{"compound": "CaSiO3", "space_group": "Imma", "method": "HSE06", "calculated minimum direct energy gap [eV]": 5.99}
{"compound": "Ti₂GeN", "space_group": "P6₃/mmc, hexagonal", "method": "r2SCAN", "lowest Drude plasma frequency in any crystal direction [eV]": 3.42, "ωp (maximum over directions) [eV]": 5.87, "plasma frequency along the a axis [eV]": 5.87, "b-axis plasma energy ħω_p [eV]": 5.87, "plasma frequency ωp along c [eV]": 3.42, "rms Fermi velocity [10⁵ m/s]": 5.16}